We ran r²SCAN on Gd3 In1 [Pm-3m] and found that its average formation energy E_f for a vacancy set is 1.72 eV.
When Co1 Fe1 Si1 [P-3m1] is calculated with r²SCAN, the average formation energy E_f for a vacancy set is 1.10 eV.
We ran r²SCAN on Al1 Fe8 Ta2 Ti1 [P3m1] and found that its average formation energy E_f for a vacancy set is 1.77 eV.
We ran r²SCAN on C40 NbSi2 [P6222] and found that its average formation energy E_f for a vacancy set is 2.46 eV.
We ran r²SCAN on Cu1 Er1 Pt2 [P4/mmm] and found that its average formation energy E_f for a vacancy set is 1.33 eV.
When Pd1 Pr1 Zn1 [P-62m] is calculated with r²SCAN, the average formation energy E_f for a vacancy set is 1.34 eV.
We ran r²SCAN on ScNiCu2 [I4/mmm] and found that its average formation energy E_f for a vacancy set is 1.27 eV.
We ran r²SCAN on Fe5 Ni7 [C2/m] and found that its average formation energy E_f for a vacancy set is 1.65 eV.